* Ta(CH₃)₃Cl₂ + CH₃OH → Ta(CH₃O)(CH₃)₃Cl + HCl (gas-phase protonolysis): transition-state theory with Eckart tunneling on r²SCAN-D4//ωB97X-D3(BJ) (remark: the same calculation in ωB97M-V missed its lab check on rates) log10 of the high-pressure-limit rate constant (cm³ molecule⁻¹ s⁻¹) at 100 °C -15.6, log10 of the high-pressure-limit rate constant (cm³ molecule⁻¹ s⁻¹) at 200 °C -15.3, log10 of the high-pressure-limit rate constant (cm³ molecule⁻¹ s⁻¹) at 300 °C -15.0, log10 of the high-pressure-limit rate constant (cm³ molecule⁻¹ s⁻¹) at 400 °C -14.7
* the gas-phase protolysis SnCl3I + HI → SnCl2I2 + HCl: transition-state theory with Eckart tunneling on PW6B95-D3(BJ)//ωB97X-D3(BJ) (remark: the same calculation in ωB97M-V missed its lab check on rates) log10 of the high-pressure-limit rate constant (cm³ molecule⁻¹ s⁻¹) at 100 °C -22.7, log10 of the high-pressure-limit rate constant (cm³ molecule⁻¹ s⁻¹) at 200 °C -20.7, log10 of the high-pressure-limit rate constant (cm³ molecule⁻¹ s⁻¹) at 300 °C -19.4, log10 of the high-pressure-limit rate constant (cm³ molecule⁻¹ s⁻¹) at 400 °C -18.4
* vapor-phase ligand metathesis of Mo(CH₂CHCH₂)₄ with AlH₃ giving MoH(CH₂CHCH₂)₃ and AlH₂(CH₂CHCH₂): transition-state theory with Eckart tunneling on ωB97M-V//ωB97X-D3(BJ) (remark: not checked against measurements; a lower saddle may exist; one step's saddle wasn't found in DFT; the pair may be trapped as a complex) log10 of the high-pressure-limit rate constant (cm³ molecule⁻¹ s⁻¹) at 100 °C -16.7, log10 of the high-pressure-limit rate constant (cm³ molecule⁻¹ s⁻¹) at 200 °C -15.9, log10 of the high-pressure-limit rate constant (cm³ molecule⁻¹ s⁻¹) at 300 °C -15.3, log10 of the high-pressure-limit rate constant (cm³ molecule⁻¹ s⁻¹) at 400 °C -14.9
* abstraction MoBr₄(g) + SiCl₃(g) → MoBr₃(g) + SiBrCl₃(g): transition-state theory with Eckart tunneling on r²SCAN-D4//ωB97X-D3(BJ) (remark: not checked against measurements; overstated, as the saddle lies below the reactants) log10 of the high-pressure-limit rate constant (cm³ molecule⁻¹ s⁻¹) at 100 °C -16.0, log10 of the high-pressure-limit rate constant (cm³ molecule⁻¹ s⁻¹) at 200 °C -15.9, log10 of the high-pressure-limit rate constant (cm³ molecule⁻¹ s⁻¹) at 300 °C -15.8, log10 of the high-pressure-limit rate constant (cm³ molecule⁻¹ s⁻¹) at 400 °C -15.7
* abstraction reaction Ti(CH₃)Cl₃ + H → Ti(CH₂)Cl₃ + H₂ in the gas phase: transition-state theory with Eckart tunneling on PBE0-D3(BJ)//ωB97X-D3(BJ) (remark: not checked against measurements) log10 of the high-pressure-limit rate constant (cm³ molecule⁻¹ s⁻¹) at 100 °C -12.6, log10 of the high-pressure-limit rate constant (cm³ molecule⁻¹ s⁻¹) at 200 °C -12.2, log10 of the high-pressure-limit rate constant (cm³ molecule⁻¹ s⁻¹) at 300 °C -11.9, log10 of the high-pressure-limit rate constant (cm³ molecule⁻¹ s⁻¹) at 400 °C -11.6
* SiH₂(OCH₃)₂ + H₂ → SiH₃OCH₃ + CH₃OH (gas-phase protonolysis): transition-state theory with Eckart tunneling on PW6B95-D3(BJ)//ωB97X-D3(BJ) (remark: the same calculation in ωB97M-V missed its lab check on rates) log10 of the high-pressure-limit rate constant (cm³ molecule⁻¹ s⁻¹) at 100 °C -42.1, log10 of the high-pressure-limit rate constant (cm³ molecule⁻¹ s⁻¹) at 200 °C -35.8, log10 of the high-pressure-limit rate constant (cm³ molecule⁻¹ s⁻¹) at 300 °C -31.6, log10 of the high-pressure-limit rate constant (cm³ molecule⁻¹ s⁻¹) at 400 °C -28.7
* the gas-phase protolysis TaH2(CH3O)Cp2 + CH3OH → TaH(CH3O)2Cp2 + H2: transition-state theory with Eckart tunneling on ωB97M-V//ωB97X-D3(BJ) (remark: this method missed its lab check on rates; part of the path wasn't followed, so the barrier may be higher) log10 of the high-pressure-limit rate constant (cm³ molecule⁻¹ s⁻¹) at 100 °C -26.5, log10 of the high-pressure-limit rate constant (cm³ molecule⁻¹ s⁻¹) at 200 °C -24.0, log10 of the high-pressure-limit rate constant (cm³ molecule⁻¹ s⁻¹) at 300 °C -22.3, log10 of the high-pressure-limit rate constant (cm³ molecule⁻¹ s⁻¹) at 400 °C -21.0
* gas-phase protolysis Ru(C2H5)Cp(CO)2 + CH3OH → Ru(CH3O)Cp(CO)2 + C2H6: transition-state theory with Eckart tunneling on PW6B95-D3(BJ)//ωB97X-D3(BJ) (remark: the same calculation in ωB97M-V missed its lab check on rates; part of the path wasn't followed, so the barrier may be higher) log10 of the high-pressure-limit rate constant (cm³ molecule⁻¹ s⁻¹) at 100 °C -37.1, log10 of the high-pressure-limit rate constant (cm³ molecule⁻¹ s⁻¹) at 200 °C -32.6, log10 of the high-pressure-limit rate constant (cm³ molecule⁻¹ s⁻¹) at 300 °C -29.6, log10 of the high-pressure-limit rate constant (cm³ molecule⁻¹ s⁻¹) at 400 °C -27.4
* WOCl₂I₂ + HI → WOClI₃ + HCl (gas-phase protonolysis): transition-state theory with Eckart tunneling on ωB97M-V//ωB97X-D3(BJ) (remark: this method missed its lab check on rates) log10 of the high-pressure-limit rate constant (cm³ molecule⁻¹ s⁻¹) at 100 °C -21.6, log10 of the high-pressure-limit rate constant (cm³ molecule⁻¹ s⁻¹) at 200 °C -19.9, log10 of the high-pressure-limit rate constant (cm³ molecule⁻¹ s⁻¹) at 300 °C -18.7, log10 of the high-pressure-limit rate constant (cm³ molecule⁻¹ s⁻¹) at 400 °C -17.9
* gas-phase protolysis Ru(Me-amd)2(CO)2 + (CH3)2NNH2 → Ru(CH3N(CH3)NH)(Me-amd)(CO)2 + HMe-amd, HMe-amd: N,N'-dimethylacetamidine, Me-amd: N,N'-dimethylacetamidinate: transition-state theory with Eckart tunneling on r²SCAN-D4//ωB97X-D3(BJ) (remark: the same calculation in ωB97M-V missed its lab check on rates; overstated, as the saddle lies below the reactants) log10 of the high-pressure-limit rate constant (cm³ molecule⁻¹ s⁻¹) at 100 °C -15.1, log10 of the high-pressure-limit rate constant (cm³ molecule⁻¹ s⁻¹) at 200 °C -13.8, log10 of the high-pressure-limit rate constant (cm³ molecule⁻¹ s⁻¹) at 300 °C -13.7, log10 of the high-pressure-limit rate constant (cm³ molecule⁻¹ s⁻¹) at 400 °C -14.0
* gas-phase ligand exchange Cu(P(CH3)3)(acac) + BH3 → CuH(P(CH3)3) + BH2OC(CH3)(CHC(CH3)(O)), acac: acetylacetonate: transition-state theory with Eckart tunneling on ωB97M-V//ωB97X-D3(BJ) (remark: not checked against measurements) log10 of the high-pressure-limit rate constant (cm³ molecule⁻¹ s⁻¹) at 100 °C -15.9, log10 of the high-pressure-limit rate constant (cm³ molecule⁻¹ s⁻¹) at 200 °C -15.5, log10 of the high-pressure-limit rate constant (cm³ molecule⁻¹ s⁻¹) at 300 °C -15.2, log10 of the high-pressure-limit rate constant (cm³ molecule⁻¹ s⁻¹) at 400 °C -15.0
* the gas-phase ligand exchange SiH2Br2 + BH3 → SiH3Br + BH2Br: transition-state theory with Eckart tunneling on PW6B95-D3(BJ)//ωB97X-D3(BJ) (remark: not checked against measurements) log10 of the high-pressure-limit rate constant (cm³ molecule⁻¹ s⁻¹) at 100 °C -17.7, log10 of the high-pressure-limit rate constant (cm³ molecule⁻¹ s⁻¹) at 200 °C -16.8, log10 of the high-pressure-limit rate constant (cm³ molecule⁻¹ s⁻¹) at 300 °C -16.1, log10 of the high-pressure-limit rate constant (cm³ molecule⁻¹ s⁻¹) at 400 °C -15.7
* the gas-phase silylation MoOF4 + Si2Cl6 → MoO(SiCl3)F3 + SiCl3F: transition-state theory with Eckart tunneling on PBE0-D3(BJ)//ωB97X-D3(BJ) (remark: not checked against measurements) log10 of the high-pressure-limit rate constant (cm³ molecule⁻¹ s⁻¹) at 100 °C -36.8, log10 of the high-pressure-limit rate constant (cm³ molecule⁻¹ s⁻¹) at 200 °C -32.3, log10 of the high-pressure-limit rate constant (cm³ molecule⁻¹ s⁻¹) at 300 °C -29.3, log10 of the high-pressure-limit rate constant (cm³ molecule⁻¹ s⁻¹) at 400 °C -27.1
* reaction RuOF₄ + (CH₃)₂NNH₂ → RuO(CH₃N(CH₃)NH)F₃ + HF in the gas phase: transition-state theory with Eckart tunneling on r²SCAN-D4//ωB97X-D3(BJ) (remark: the same calculation in ωB97M-V missed its lab check on rates; in ωB97M-V at 300 °C it's limited by collisions, so only an upper bound; overstated, as the saddle lies below the reactants) log10 of the high-pressure-limit rate constant (cm³ molecule⁻¹ s⁻¹) at 100 °C -9.5, log10 of the high-pressure-limit rate constant (cm³ molecule⁻¹ s⁻¹) at 200 °C -9.4, log10 of the high-pressure-limit rate constant (cm³ molecule⁻¹ s⁻¹) at 300 °C -9.4, log10 of the high-pressure-limit rate constant (cm³ molecule⁻¹ s⁻¹) at 400 °C -9.4
* gas-phase reaction of Ru(CH₂CHCH₂)₂ with N₂H₄ giving the oxidative-addition product Ru(CH₂CHCH₂)₂(NH₂)₂: transition-state theory with Eckart tunneling on PW6B95-D3(BJ)//ωB97X-D3(BJ) (remark: the same calculation in ωB97M-V missed its lab check on rates; spin-contaminated; may be far slower at low pressure) log10 of the high-pressure-limit rate constant (cm³ molecule⁻¹ s⁻¹) at 100 °C -18.4, log10 of the high-pressure-limit rate constant (cm³ molecule⁻¹ s⁻¹) at 200 °C -17.7, log10 of the high-pressure-limit rate constant (cm³ molecule⁻¹ s⁻¹) at 300 °C -17.1, log10 of the high-pressure-limit rate constant (cm³ molecule⁻¹ s⁻¹) at 400 °C -16.7
* gas-phase metathesis WOF₄ + SiH₃N(CH₃)₂ → WO(N(CH₃)₂)F₃ + SiH₃F: transition-state theory with Eckart tunneling on r²SCAN-D4//ωB97X-D3(BJ) (ωB97X-V for some structures) (remark: not checked against measurements; overstated, as the saddle lies below the reactants) log10 of the high-pressure-limit rate constant (cm³ molecule⁻¹ s⁻¹) at 100 °C -13.5, log10 of the high-pressure-limit rate constant (cm³ molecule⁻¹ s⁻¹) at 200 °C -14.0, log10 of the high-pressure-limit rate constant (cm³ molecule⁻¹ s⁻¹) at 300 °C -14.3, log10 of the high-pressure-limit rate constant (cm³ molecule⁻¹ s⁻¹) at 400 °C -14.5
* Al(CH₃CH(CH₃)O)(CH₃)₂(g) + N₂H₄(g) → Al(CH₃CH(CH₃)O)(NH₂NH)(CH₃)(g) + CH₄(g): transition-state theory with Eckart tunneling on PBE0-D3(BJ)//ωB97X-D3(BJ) (remark: the same calculation in ωB97M-V missed its lab check on rates) log10 of the high-pressure-limit rate constant (cm³ molecule⁻¹ s⁻¹) at 100 °C -16.9, log10 of the high-pressure-limit rate constant (cm³ molecule⁻¹ s⁻¹) at 200 °C -16.6, log10 of the high-pressure-limit rate constant (cm³ molecule⁻¹ s⁻¹) at 300 °C -16.4, log10 of the high-pressure-limit rate constant (cm³ molecule⁻¹ s⁻¹) at 400 °C -16.1
* the gas-phase ligand exchange NbH2F3 + AlH3 → NbH3F2 + AlH2F: transition-state theory with Eckart tunneling on CCSD(T)//ωB97X-D3(BJ) (remark: not checked against measurements; in ωB97M-V at 300 °C it's limited by collisions, so only an upper bound; overstated, as the saddle lies below the reactants; its basis overbinds saddles with such heavy atoms, so the barrier is probably too low) log10 of the high-pressure-limit rate constant (cm³ molecule⁻¹ s⁻¹) at 100 °C -9.4, log10 of the high-pressure-limit rate constant (cm³ molecule⁻¹ s⁻¹) at 200 °C -9.3, log10 of the high-pressure-limit rate constant (cm³ molecule⁻¹ s⁻¹) at 300 °C -9.3, log10 of the high-pressure-limit rate constant (cm³ molecule⁻¹ s⁻¹) at 400 °C -9.2
* vapor-phase ligand metathesis of SnCl₄ with SiF₄ giving SnCl₃F and SiClF₃: transition-state theory with Eckart tunneling on CCSD(T)//ωB97X-D3(BJ) (remark: not checked against measurements; its basis overbinds saddles with such heavy atoms, so the barrier is probably too low) log10 of the high-pressure-limit rate constant (cm³ molecule⁻¹ s⁻¹) at 100 °C -33.7, log10 of the high-pressure-limit rate constant (cm³ molecule⁻¹ s⁻¹) at 200 °C -29.6, log10 of the high-pressure-limit rate constant (cm³ molecule⁻¹ s⁻¹) at 300 °C -26.8, log10 of the high-pressure-limit rate constant (cm³ molecule⁻¹ s⁻¹) at 400 °C -24.8
* gas-phase reaction of IrH(PF₃)₃ with Si₂H₆ giving the oxidative-addition product IrH(SiH₃)₂(PF₃)₃: transition-state theory with Eckart tunneling on ωB97M-V//ωB97X-D3(BJ) (remark: this method missed its lab check on rates; overstated, as the saddle lies below the reactants; may be far slower at low pressure) log10 of the high-pressure-limit rate constant (cm³ molecule⁻¹ s⁻¹) at 100 °C -14.8, log10 of the high-pressure-limit rate constant (cm³ molecule⁻¹ s⁻¹) at 200 °C -14.9, log10 of the high-pressure-limit rate constant (cm³ molecule⁻¹ s⁻¹) at 300 °C -15.0, log10 of the high-pressure-limit rate constant (cm³ molecule⁻¹ s⁻¹) at 400 °C -15.0
* Al(CH₃CH(CH₃)O)(CH₃)F(g) + HF(g) → Al(CH₃CH(CH₃)O)F₂(g) + CH₄(g): transition-state theory with Eckart tunneling on r²SCAN-D4//ωB97X-D3(BJ) (remark: the same calculation in ωB97M-V missed its lab check on rates; overstated, as the saddle lies below the reactants) log10 of the high-pressure-limit rate constant (cm³ molecule⁻¹ s⁻¹) at 100 °C -9.5, log10 of the high-pressure-limit rate constant (cm³ molecule⁻¹ s⁻¹) at 200 °C -10.0, log10 of the high-pressure-limit rate constant (cm³ molecule⁻¹ s⁻¹) at 300 °C -10.5, log10 of the high-pressure-limit rate constant (cm³ molecule⁻¹ s⁻¹) at 400 °C -10.8
* the gas-phase ligand exchange Ti(CH3)Cl3 + SiH(CH3)3 → TiH(CH3)Cl2 + SiCl(CH3)3: transition-state theory with Eckart tunneling on r²SCAN-D4//ωB97X-D3(BJ) (remark: not checked against measurements) log10 of the high-pressure-limit rate constant (cm³ molecule⁻¹ s⁻¹) at 100 °C -29.3, log10 of the high-pressure-limit rate constant (cm³ molecule⁻¹ s⁻¹) at 200 °C -26.4, log10 of the high-pressure-limit rate constant (cm³ molecule⁻¹ s⁻¹) at 300 °C -24.4, log10 of the high-pressure-limit rate constant (cm³ molecule⁻¹ s⁻¹) at 400 °C -23.0
* GeH₄ + CH₃CH₂OH → GeH₃OCH₂CH₃ + H₂ (gas-phase protonolysis): transition-state theory with Eckart tunneling on PBE0-D3(BJ)//ωB97X-D3(BJ) (remark: the same calculation in ωB97M-V missed its lab check on rates) log10 of the high-pressure-limit rate constant (cm³ molecule⁻¹ s⁻¹) at 100 °C -35.9, log10 of the high-pressure-limit rate constant (cm³ molecule⁻¹ s⁻¹) at 200 °C -31.2, log10 of the high-pressure-limit rate constant (cm³ molecule⁻¹ s⁻¹) at 300 °C -28.0, log10 of the high-pressure-limit rate constant (cm³ molecule⁻¹ s⁻¹) at 400 °C -25.7
* the gas-phase ligand exchange TaH3Cl2 + SiH4 → TaH4Cl + SiH3Cl: transition-state theory with Eckart tunneling on PBE0-D3(BJ)//ωB97X-D3(BJ) (remark: not checked against measurements) log10 of the high-pressure-limit rate constant (cm³ molecule⁻¹ s⁻¹) at 100 °C -25.8, log10 of the high-pressure-limit rate constant (cm³ molecule⁻¹ s⁻¹) at 200 °C -22.3, log10 of the high-pressure-limit rate constant (cm³ molecule⁻¹ s⁻¹) at 300 °C -20.6, log10 of the high-pressure-limit rate constant (cm³ molecule⁻¹ s⁻¹) at 400 °C -19.6